Calculated properties

When the reaction O-SiH2Me* + O3 → O-SiH2(OOOMe)* (oxidant's insertion; following O-H* + SiH3Me → O-SiH2Me* + H2; the grafted Si is bonded to one O of the surface) on hydroxylated α-cristobalite SiO2(101) with 4.9 single silanols per nm² (1.63 nm² surface cell) is calculated with HSE06-D3(BJ)//r2SCAN+rVV10 (remark: not checked against measurements; a lower path may exist; one determinant describes ozone poorly), the transition-state energy relative to the adsorbed state is 1.04 eV, the apparent barrier referenced to separated reactants is 0.82 eV, the barrier for the reverse reaction is 3.79 eV and the overall barrier height, largest energy difference between any state and a later, higher one is 1.04 eV.

We ran ωB97M-V//r2SCAN+rVV10 with a CCSD(T) cluster correction on the reaction GeH3SiH3(g) + H* → SiH3* + GeH4(g) (exchange with a surface group; the two bonds swap partners) at a surface Ge atom on H-covered Ge(111) (1.25 nm² cell) (remark: not checked against measurements) and found that its transition-state energy relative to the adsorbed state is 2.49 eV, its apparent barrier referenced to separated reactants is 2.22 eV, its Eb,rev referenced to the adsorbed products is 2.73 eV and its overall reaction barrier, maximum energy rise from any state to a subsequent state, including product desorption is 2.49 eV.

We ran HSE06-D3(BJ)//r2SCAN+rVV10 on the etch step (*N)2Si(OH)2 + H2O(g) + H2O(g) → (*N)Si(OH)3 + *NH + H2O(g) (H2O breaking the Si-N back bond, with a second H2O as the proton's relay; once the site has reacted with 1 H2O) on a-Si3N4 (NH2 areal density = 4.3 nm⁻², NH areal density = 4.3 nm⁻²) (at the Si atom initially bonded to two O (1.63, 1.66 Å) and two N (1.75, 1.79 Å), 1.75 Å bond cleaved, 1.16 nm² surface cell) (remark: r2SCAN+rVV10 missed its lab check on barriers; its edge-sharing tetrahedra may be unusually reactive; one patch of a glass that a learned potential made; one site of one small amorphous model; the surface is metastable, as it has a lower form) and found that its intrinsic activation barrier (referenced to the adsorbed reactants) is 2.06 eV, its ΔE‡ measured from the separated reactants is 0.82 eV and its reverse activation barrier with respect to the adsorbed final state is 0.71 eV.